Simulation summary

SCAN predicts that Al5InGa2Sb4As4 in P1 (remark: doubtful: it includes the strain energy of another functional's geometry) has an Al5Ga3Sb4As4–Al5In3Sb4As4 mixing energy (Cm endmembers as reference) of 5.379 meV/atom.
PBEsol+D3(BJ) gives Al5In2GaSb4As4 in P1 (remark: doubtful: it includes the strain energy of another functional's geometry) an Al5Ga3Sb4As4–Al5In3Sb4As4 mixing energy (Cm endmembers as reference) of 2.967 meV/atom.